Rh4Si3As (Pm) / r2SCAN / single-crystal elastic constant C11: 400 GPa / single-crystal elastic constant C12: 121 GPa / single-crystal elastic constant C13: 125 GPa / single-crystal elastic constant C22: 253 GPa / single-crystal elastic constant C23: 162 GPa / single-crystal elastic constant C33: 335 GPa
PdLa3Si2 (Pnma, No. 62) / r2SCAN / single-crystal elastic constant C11: 94.4 GPa / single-crystal elastic constant C12: 41.4 GPa / single-crystal elastic constant C13: 43.4 GPa / single-crystal elastic constant C22: 116 GPa / single-crystal elastic constant C23: 39.3 GPa / single-crystal elastic constant C33: 64.8 GPa
ZnNb3N (Cmcm, No. 63) / r2SCAN / single-crystal elastic constant C44: 93.4 GPa / single-crystal elastic constant C55: 112 GPa / single-crystal elastic constant C66: 157 GPa
copper silver selenide (Cm, No. 8) / r²SCAN+rVV10 / single-crystal elastic constant C44: 6.6 GPa / single-crystal elastic constant C55: 15.9 GPa / single-crystal elastic constant C66: 17.6 GPa / single-crystal elastic constant C15: -1.9 GPa / single-crystal elastic constant C25: -7.7 GPa / single-crystal elastic constant C35: 1.5 GPa
TaNi5Al4 (P4/mmm) / r2SCAN / single-crystal elastic constant C11: 237 GPa / single-crystal elastic constant C12: 165 GPa / single-crystal elastic constant C13: 159 GPa / single-crystal elastic constant C33: 249 GPa / single-crystal elastic constant C44: 133 GPa / single-crystal elastic constant C66: 114 GPa
Fe6Ga2Al (C2/m) / r2SCAN / single-crystal elastic constant C11: 280 GPa / single-crystal elastic constant C12: 74.6 GPa / single-crystal elastic constant C13: 109 GPa / single-crystal elastic constant C22: 307 GPa / single-crystal elastic constant C23: 73.2 GPa / single-crystal elastic constant C33: 306 GPa
BiSn3Au4 (Cmmm, No. 65) / r2SCAN / single-crystal elastic constant C11: 99.3 GPa / single-crystal elastic constant C12: 44.1 GPa / single-crystal elastic constant C13: 98.5 GPa / single-crystal elastic constant C22: 158 GPa / single-crystal elastic constant C23: 41.3 GPa / single-crystal elastic constant C33: 105 GPa
PtNiFe2 (I4/mmm, No. 139) / r2SCAN / single-crystal elastic constant C11: 243 GPa / single-crystal elastic constant C12: 182 GPa / single-crystal elastic constant C13: 161 GPa / single-crystal elastic constant C33: 316 GPa / single-crystal elastic constant C44: 102 GPa / single-crystal elastic constant C66: 129 GPa